Computed values

Cs3PSe4 (space group Pnma) by DFT-HSE06 → calculated min. direct gap 3.01 eV